DFT results

| crystal | symmetry | functional | m_h* (harmonic average over directions) [m₀] |
|---|---|---|---|
| CsYSeTe | R3m, no. 160 | MS-B86bl | 0.450 |
| MgGa2Se4 (magnesium gallium selenide) | R-3m, no. 166 | r²SCAN+rVV10 | 0.678 |